Simulation summary

According to r²SCAN, LaYGa₃ (Cmcm) has a R at λ = 450 nm of 46 %, a R at λ = 550 nm of 42 %, a R at λ = 633 nm of 50 % and a R at λ = 650 nm of 51 %.
At the r²SCAN level, CaCuZn (C2/m) shows a R at λ = 450 nm of 64 %, a R at λ = 550 nm of 71 %, a R at λ = 633 nm of 68 % and a R at λ = 650 nm of 67 %.
At the r²SCAN level, DyPtAs (P6₃/mmc) shows a DOS at the Fermi level (SOC included) of 0.23 per eV per atom.
At the r²SCAN level, Y₂Ag₂In (P4/mbm) shows a main component Vzz of the EFG tensor at Y of -3.93 ×10²¹ V/m², an EFG asymmetry parameter η at the Y site of 0.90, a main component Vzz of the EFG tensor at Ag of 6.19 ×10²¹ V/m², an EFG asymmetry parameter η at the Ag site of 0.63, a main component Vzz of the EFG tensor at In of 8.61 ×10²¹ V/m² and an EFG asymmetry parameter η at the In site of 0.00.